Computed values

r2SCAN+rVV10 predicts that CrPS₃ (Pnma, #62) has an electrons per atom (filled shells, Cr 3d) of 4.8, a band centre from the valence band top (filled shells, Cr 3d) of -2.14 eV, an electrons per atom (filled shells, P 3p) of 2.8, an electrons per atom (filled shells, S 3p) of 4.5 and a band centre from the valence band top (filled shells, S 3p) of -3.41 eV.
r2SCAN meta-GGA gives AuCrSnS₃ (Cmcm, #63) an electrons per atom (filled shells, Sn 5p) of 1.9, an electrons per atom (filled shells, S 3p) of 4.7 and a band centre from the valence band top (filled shells, S 3p) of -3.54 eV.
r2SCAN meta-GGA predicts that Mg₃Rh₂PdSn₃ (P6̄2m, #189) has an electrons per atom (filled shells, Sn 5p) of 3.1 and a band centre from the Fermi level (filled shells, Sn 5p) of -3.47 eV.
r2SCAN+rVV10 gives C₉H₁₀AgNO₃ (P2₁, #4) an electrons per atom (filled shells, N 2p) of 4.1, a band centre from the valence band top (filled shells, N 2p) of -6.12 eV, an electrons per atom (filled shells, H 1s) of 0.6 and a band centre from the valence band top (filled shells, H 1s) of -6.42 eV.
r2SCAN+rVV10 predicts that C10H8N4O2 (P21/c) has an electrons per atom (filled shells, N 2p) of 3.6 and a band centre from the valence band top (filled shells, N 2p) of -3.17 eV.
r2SCAN+rVV10 predicts that La₆Sn₂SbTe₃ (C2/m, #12) has an electrons per atom (filled shells, Sn 5p) of 3.0, a band centre from the Fermi level (filled shells, Sn 5p) of -1.20 eV, an electrons per atom (filled shells, Sb 5s) of 1.5, a band centre from the Fermi level (filled shells, Sb 5s) of -9.10 eV, an electrons per atom (filled shells, Sb 5p) of 3.7 and a band centre from the Fermi level (filled shells, Sb 5p) of -2.24 eV.
r2SCAN+U predicts that RbKPuF6 (P-31c) has an electrons per atom (filled shells, Rb 4p) of 6.0, a band centre from the valence band top (filled shells, Rb 4p) of -8.38 eV, an electrons per atom (filled shells, K 3p) of 6.0, a band centre from the valence band top (filled shells, K 3p) of -11.17 eV, an electrons per atom (filled shells, Pu 6d) of 1.1 and a band centre from the valence band top (filled shells, Pu 6d) of -3.61 eV.
r2SCAN+U predicts that Mn₂AsPO₇ (Cm, #8) has an electrons per atom (filled shells, Mn 3d) of 5.2, a band centre from the valence band top (filled shells, Mn 3d) of -2.06 eV, an electrons per atom (filled shells, As 4s) of 0.5, a band centre from the valence band top (filled shells, As 4s) of -10.19 eV, an electrons per atom (filled shells, As 4p) of 1.2 and a band centre from the valence band top (filled shells, As 4p) of -6.46 eV.
r2SCAN meta-GGA predicts that Ca₂Ru₂SnSi (P4mm, #99) has an electrons per atom (filled shells, Si 3p) of 3.0 and a band centre from the Fermi level (filled shells, Si 3p) of -3.02 eV.
r2SCAN+rVV10 gives Ba₅Bi₃O (I4/mcm, #140) an electrons per atom (filled shells, O 2p) of 5.3 and a band centre from the valence band top (filled shells, O 2p) of -3.18 eV.
r2SCAN meta-GGA predicts that ZrPd₈Cu₂ (C2/m, #12) has an electrons per atom (filled shells, Zr 4d) of 2.7, a band centre from the Fermi level (filled shells, Zr 4d) of -3.22 eV, an electrons per atom (filled shells, Pd 4d) of 9.3, a band centre from the Fermi level (filled shells, Pd 4d) of -2.70 eV, an electrons per atom (filled shells, Cu 3d) of 9.8 and a band centre from the Fermi level (filled shells, Cu 3d) of -2.09 eV.
r2SCAN meta-GGA gives Tl₂Se₃O₇ (P1̄, #2) an electrons per atom (filled shells, Tl 6s) of 1.9, a band centre from the valence band top (filled shells, Tl 6s) of -2.46 eV, an electrons per atom (filled shells, Tl 6p) of 0.6, a band centre from the valence band top (filled shells, Tl 6p) of -2.56 eV, an electrons per atom (filled shells, Se 4p) of 2.1 and a band centre from the valence band top (filled shells, Se 4p) of -4.83 eV.